Computed values

DFT (r2SCAN) gives Rh$_{2}$Pd (0001) (P-3m1) (thickness t = 6.6 Å) a work function of 5.2 eV.
DFT (r2SCAN) predicts that V$_{2}$RhGa (100) (I4/mmm) (thickness t = 4.1 Å) has a work function of 4.5 eV.
mTASK gives the (110) surface of Sr2PdAg (Fm-3m) (13.2 Å film) a work function of 1.4 eV.
DFT (LDA) gives CaPdGa$_{2}$Ge (100) (I4mm) (thickness t = 6.2 Å) a work function of 3.9 eV.
vdW-DF3-opt2 predicts that NbW$_{2}$Mo$_{4}$ (100) (I4mm) (thickness t = 7.9 Å) has a work function of 4.3 eV.
hybrid DFT (HSE06) gives AuZn$_{5}$ (001) (P2$_{1}$/m) (thickness t = 11.3 Å) a work function of 4.5 eV.
HSE12 predicts that LaSnSe (100) (P4/nmm) (thickness t = 12.5 Å) has a work function of 3.9 eV.
DFT (PBEsol) gives CrCo$_{5}$Al$_{4}$ (110) (P4/mmm) (thickness t = 6.0 Å) a work function of 4.9 eV.
r2SCAN+rVV10+SOC predicts that MoIr$_{2}$ (010) (Cmcm) (thickness t = 14.3 Å) has a work function of 5.6 eV.
BEEF-vdW gives a (0001) surface slab of Mg$_{4}$PdZn$_{2}$ (thickness ≈ 7 Å, indices referred to the ordered cell, In substituted for the outermost Mg) (remark: doubtful) a work function of 4.5 eV.
DFT (PBEsol) gives AuCu$_{5}$Sn$_{6}$ (11-20) (R-3) (thickness t = 10.8 Å) a work function of 4.4 eV.
hybrid DFT (HSE06) predicts that La$_{4}$AsTe$_{3}$ (10-10) (R-3m) (thickness t = 5.1 Å) has a work function of 2.9 eV.
hybrid DFT (HSE06) predicts that the (110) surface of Sr2CaAu (Pnma) (9.4 Å film) has a work function of 2.6 eV.
DFT (PBEsol) predicts that ZrTiSn (100) (I4/mmm) (thickness t = 4.0 Å) has a work function of 3.8 eV.
BEEF-vdW predicts that a (110) surface slab of MnPt$_{2}$Al (approximately 12 Å thick, with In on the outermost Al sites) has a work function of 4.6 eV.
hybrid DFT (HSE06) predicts that the (010) surface of SrPt2SnAs (P21/m) (4.5 Å film) has a work function of 3.6 eV.
hybrid DFT (HSE06) predicts that Nb$_{8}$Ir (100) (I4/mmm) (thickness t = 14.5 Å) has a work function of 3.6 eV.
hybrid DFT (HSE06) gives WCo (11-20) (R-3m) (thickness t = 5.4 Å) a work function of 4.2 eV.
SG4 gives Mg$_{6}$AgAl (100) (I4/mmm) (thickness t = 6.7 Å) a work function of 3.6 eV.
r2SCAN+SOC predicts that BaAu$_{2}$ (110) (I4$_{1}$/amd) (thickness t = 9.4 Å) has a work function of 2.7 eV.
DFT (PBEsol) predicts that the (100) surface of BaGaSbF (P4/nmm) (7.2 Å film) has a work function of 3.1 eV.
DFT (PBEsol) predicts that LaAuInGa$_{2}$ (100) (Imm2) (thickness t = 6.5 Å) has a work function of 4.0 eV.
DFT (r2SCAN) gives RuPtZnAl (110) (F-43m) (thickness t = 4.2 Å) a work function of 4.8 eV.
hybrid DFT (HSE06) predicts that the (10-10) surface of La3Au2Ag3 (P-62m) (19.3 Å film) has a work function of 3.1 eV.